Computed values

SrEuAu<sub>2</sub>P<sub>2</sub> (space group Imm2, No. 44), using the SrCaAu<sub>2</sub>P<sub>2</sub> cell parameters
functional: SOGGA
total magnetic moment per atom: 1.17 μB per atom

CaMnSi<sub>2</sub>O<sub>6</sub> (space group R-3, No. 148), -1% [11-20] uniaxial strain
functional: DFT-LDA
total magnetic moment per atom: 0.50 μB per atom